Computed values

Task: estimate the DFT-PBEsol result for La_C in cubic diamond (carbon) (charge -1) (remark: from a small supercell, whose images affect the defect strongly).
Answer: d(La–C) for the 4 closest C atoms 2.04 Å and k_stretch(La–C) for the 4 nearest C atoms 22.3 eV/Å²